Simulation summary

Bi2Sb2Te3Se3 [R3m] | derived from perturbation theory for the dielectric response (r2SCAN) | largest principal refractive index 5.09 | mean Born charge of Bi 5.70 e